DFT results

monoclinic BaNb2O6 (barium metaniobate) (space group No. 12), -0.8% uniaxial strain along [001] | DFT-PBEsol (remark: without LO-TO splitting) | highest optical phonon frequency at Γ 837 cm⁻¹